First-principles data

Formula & Case & Functional & Remark & Result \\
\hline
amorphous Si₂₈B₆P₄O₇₅ (BPSG, 3 B : 2 P : 14 Si) & reaction Si-O + HCl → Si-Cl + H-O of one molecule with one Si-O bond, at one 1.61 Å bond picked as typical, with the attacked Si bonded to 4 O, and the leaving O to 2 Si at an angle of 147° to the bond, at the transition state & r2SCAN+rVV10 & the glass is a bond-switching model; the highest of 2 saddles & distance from the attacked Si to the leaving O 1.89 Å; distance from the attacked Si to the molecule's Cl 2.23 Å; distance from the molecule's Cl to the transferred H 2.30 Å; distance from the leaving O to the transferred H 0.98 Å \\
a-HfSiO₄ & reaction Si-O + NH3 → Si-NH2 + H-O of one molecule with one Si-O bond, at one 1.62 Å bond picked as typical, with the attacked Si bonded to 4 O, and the leaving O to 2 Si at an angle of 138° to the bond, in the product & r2SCAN+rVV10 & a learned potential made the glass; other bonds change too & distance from the attacked Si to the leaving O 3.79 Å; distance from the attacked Si to the molecule's N 1.79 Å; distance from the molecule's N to the transferred H 2.54 Å; distance from the leaving O to the transferred H 0.97 Å \\
a-Y₂Si₂O₇ & reaction Si-O + HF → Si-F + H-O of one molecule with one Si-O bond, at one 1.65 Å bond picked for a low product, with the attacked Si bonded to 4 O, and the leaving O to 1 Si and 2 Y at angles of 92° and 122° to the bond, in the product & r2SCAN+rVV10 & a learned potential made the glass; other bonds change too; the molecule falls apart with no barrier & distance from the attacked Si to the leaving O 3.25 Å; distance from the attacked Si to the molecule's F 1.64 Å; distance from the molecule's F to the transferred H 3.25 Å; distance from the leaving O to the transferred H 0.97 Å \\
organosilicate glass (SiCOH) with 25% of its bridges as Si-CH₂-Si (Si₃₂C₁₆O₄₈H₃₂ model) & reaction Si-O + CH3OH → Si-OCH3 + H-O of one molecule with one Si-O bond, at one 1.64 Å bond picked for a low transition state, with the attacked Si bonded to 3 O and 1 C, and the leaving O to 2 Si at an angle of 131° to the bond, at the transition state & r2SCAN+rVV10 & the glass is a bond-switching model; the highest of 2 saddles & distance from the attacked Si to the leaving O 1.89 Å; distance from the attacked Si to the molecule's O 1.82 Å; distance from the molecule's O to the transferred H 1.46 Å; distance from the leaving O to the transferred H 1.05 Å \\
a-Zn₂SiO₄ & reaction Si-O + HCl → Si-Cl + H-O of one molecule with one Si-O bond, at one 1.65 Å bond picked for a low transition state, with the attacked Si bonded to 4 O, and the leaving O to 1 Si and 3 Zn at angles of 89°, 121° and 123° to the bond, in the product & r2SCAN+rVV10 & a learned potential made the glass; other bonds change too; the molecule splits at another bond first; the attacked bond doesn't fully break & distance from the attacked Si to the leaving O 1.95 Å; distance from the attacked Si to the molecule's Cl 2.15 Å; distance from the molecule's Cl to the transferred H 3.48 Å; distance from the leaving O to the transferred H 0.98 Å \\
PSG with a 1:8 P:Si atomic ratio (modeled as Si₃₂P₄O₇₄) & reaction Si-O + H2S → Si-SH + H-O of one molecule with one Si-O bond, at one 1.63 Å bond picked for a low product, with the attacked Si bonded to 4 O, and the leaving O to 2 Si at an angle of 137° to the bond, with the molecule beside it, before it reacts & r2SCAN+rVV10 & the glass is a bond-switching model & distance from the attacked Si to the leaving O 1.63 Å; distance from the attacked Si to the molecule's S 4.51 Å; distance from the molecule's S to the transferred H 1.34 Å; distance from the leaving O to the transferred H 4.11 Å \\
amorphous Hf2Si2O5N2 & reaction Si-O + H2 → Si-H + H-O of one molecule with one Si-O bond, at one 1.66 Å bond picked as typical, with the attacked Si bonded to 2 O and 2 N, and the leaving O to 1 Si and 2 Hf at angles of 92° and 97° to the bond, in the product & r2SCAN+rVV10 & a learned potential made the glass; other bonds change too & distance from the attacked Si to the leaving O 3.86 Å; distance from the attacked Si to the molecule's attacking H 1.54 Å; distance from the molecule's attacking H to the transferred H 2.11 Å; distance from the leaving O to the transferred H 0.98 Å \\
a-MgSiO₃ & reaction Si-O + HBr → Si-Br + H-O of one molecule with one Si-O bond, at one 1.64 Å bond picked for a low transition state, with the attacked Si bonded to 4 O, and the leaving O to 1 Si and 2 Mg at angles of 116° and 134° to the bond, in the product & r2SCAN+rVV10 & a learned potential made the glass; other bonds change too & distance from the attacked Si to the leaving O 2.91 Å; distance from the attacked Si to the molecule's Br 2.29 Å; distance from the molecule's Br to the transferred H 2.28 Å; distance from the leaving O to the transferred H 0.97 Å \\